Compound & Symmetry & Case & Functional & Remark & Result \\
\hline
cubic MgO$_{2}$ & - & substitutional rhodium impurity at the magnesium site, 1 out of 8 & vdW-DF & - & net spin magnetic moment per cell 1 Bohr magnetons; largest single-site spin moment (m$_{max}$) 0.460 Bohr magnetons \\
B3 BeS & - & substitutional germanium impurity at the sulfur site, 1 out of 27 & DFT (LDA) & - & net spin magnetic moment per cell 1.914 Bohr magnetons; largest single-site spin moment (m$_{max}$) 0.286 Bohr magnetons \\
Sn$_{4}$S$_{6}$SeTe & Cm & substitutional indium impurity at the tin site (next to 5 S and 1 Te), 1 out of 8 & PBEsol+D3(BJ) & - & net spin magnetic moment per cell 0.964 Bohr magnetons; largest single-site spin moment (m$_{max}$) 0.270 Bohr magnetons \\
FeSi$_{2}$ & Cmce & substitutional lithium impurity at the iron site (site 1 of 2), 1 out of 8 & DFT-r2SCAN & - & net spin magnetic moment per cell 1 Bohr magnetons; largest single-site spin moment (m$_{max}$) 0.367 Bohr magnetons \\
GdSF & P4/nmm & neutral Gd vacancy, 24-atom cell & DFT-r2SCAN & doubtful & net spin magnetic moment per cell 51.56 Bohr magnetons; largest single-site spin moment (m$_{max}$) 6.990 Bohr magnetons \\
zincblende InAs & - & substitutional niobium impurity at the indium site, dopant: Nb, 25% & DFT-PBEsol & doubtful: the cell isn't fully relaxed & net spin magnetic moment per cell 1.623 Bohr magnetons; largest single-site spin moment (m$_{max}$) 0.904 Bohr magnetons \\
In5Ga2As7 & R3m & neutral In vacancy (site 2 of 5), 42-atom cell & DFT-PBEsol & doubtful: it relaxed to a cell whose proportions differ from the given one's by over 8% & net spin magnetic moment per cell 0.706 Bohr magnetons; largest single-site spin moment (m$_{max}$) 0.061 Bohr magnetons \\
scheelite-type SrMoO$_{4}$ & - & substitutional scandium impurity at the strontium site, 1 out of 4 & DFT-r2SCAN & - & net spin magnetic moment per cell 1 Bohr magnetons; largest single-site spin moment (m$_{max}$) 0.301 Bohr magnetons \\
Sr$_{3}$VSi$_{2}$O$_{8}$ & P-3m1 & substitutional tin impurity at the silicon site, 1 out of 6 & DFT-PBEsol & - & net spin magnetic moment per cell 9 Bohr magnetons; largest single-site spin moment (m$_{max}$) 2.140 Bohr magnetons \\
ScHf$_{2}$NbO$_{8}$ & I-4 & neutral antisite scandium on the hafnium sublattice (8-fold site), 24 atoms per supercell & BEEF-vdW & - & net spin magnetic moment per cell 0.921 Bohr magnetons; largest single-site spin moment (m$_{max}$) 0.080 Bohr magnetons \\
GeS$_{2}$ & P4$_{2}$/nmc & substitutional bismuth impurity at the germanium site, 1 out of 8 & r2SCAN+rVV10 & - & net spin magnetic moment per cell 0.977 Bohr magnetons; largest single-site spin moment (m$_{max}$) 0.177 Bohr magnetons \\
W3MoS3Se5 & P3m1 & P substituting for Se (site 1 of 5), 1 in 15 & PBE0 & doubtful & net spin magnetic moment per cell 0.111 Bohr magnetons; largest single-site spin moment (m$_{max}$) 0.031 Bohr magnetons \\
Al$_{2}$BP$_{3}$ & Cm & neutral vacant boron site (site 2 of 2), 72 atoms per supercell & DFT-r2SCAN & doubtful: the moment doesn't fit the electron count, so bands are partly filled on this k-mesh & net spin magnetic moment per cell 1.5 Bohr magnetons; largest single-site spin moment (m$_{max}$) 0.267 Bohr magnetons \\
TiMnRhSn & F-43m & Cd substituting for Mn, 1 in 8 & GAM & doubtful: the moment doesn't fit the electron count, so bands are partly filled on this k-mesh & net spin magnetic moment per cell 24.86 Bohr magnetons; largest single-site spin moment (m$_{max}$) 3.547 Bohr magnetons \\
InVO$_{4}$-I & - & substitutional lead impurity at the indium site (site 1 of 2), 1 out of 4 & DFT (LDA) & - & net spin magnetic moment per cell 1 Bohr magnetons; largest single-site spin moment (m$_{max}$) 0.424 Bohr magnetons \\
MgCdS$_{2}$ & P-4m2 & substitutional gold impurity at the magnesium site, 1 out of 8 & PBEsol+SOC & - & net spin magnetic moment per cell 0.927 Bohr magnetons; largest single-site spin moment (m$_{max}$) 0.270 Bohr magnetons; magnitude of the largest atomic orbital magnetic moment 0.194 Bohr magnetons \\
K$_{2}$BaCr$_{2}$O$_{8}$ & R-3m & substitutional vanadium impurity at the chromium site, 1 out of 4 & PBEsol+U & - & net spin magnetic moment per cell 1.002 Bohr magnetons; largest single-site spin moment (m$_{max}$) 0.250 Bohr magnetons \\
LiLa$_{2}$MoO$_{6}$ & P2$_{1}$/c & neutral vacant oxygen site (site 3 of 3), 40 atoms per supercell & vdW-DF2 & - & net spin magnetic moment per cell 6 Bohr magnetons; largest single-site spin moment (m$_{max}$) 1.592 Bohr magnetons \\
spinel Ni$_{2}$GeO$_{4}$ & - & substitutional palladium impurity at the nickel site, 1 out of 8 & r2SCAN+rVV10 & doubtful & net spin magnetic moment per cell 16 Bohr magnetons \\
double perovskite La$_{2}$ZnTiO$_{6}$ & - & substitutional chlorine impurity at the oxygen site (site 3 of 3), 1 out of 24 & DFT-PBEsol & - & net spin magnetic moment per cell 1 Bohr magnetons; largest single-site spin moment (m$_{max}$) 0.195 Bohr magnetons \\
rutile SnO$_{2}$ & - & substitutional silver impurity at the tin site, 1 out of 8 & PBEsol+U & doubtful & net spin magnetic moment per cell 0.500 Bohr magnetons; largest single-site spin moment (m$_{max}$) 0.162 Bohr magnetons \\
VTiTaO$_{6}$ & P4$_{2}$nm & neutral antisite titanium on the vanadium sublattice, 36 atoms per supercell & DFT-HSE06 & - & net spin magnetic moment per cell 7 Bohr magnetons \\
6H-ZnS & P6$_{3}$mc & substitutional germanium impurity at the sulfur site (site 1 of 3), 1 out of 24 & r2SCAN+D3(BJ) & doubtful: the moment doesn't fit the electron count, so bands are partly filled on this k-mesh & net spin magnetic moment per cell 0.875 Bohr magnetons; largest single-site spin moment (m$_{max}$) 0.217 Bohr magnetons \\
MnCu$_{3}$Te$_{4}$ & P-43m & neutral antisite copper on the manganese sublattice, 32 atoms per supercell & DFT-r2SCAN & doubtful & net spin magnetic moment per cell 8.773 Bohr magnetons \\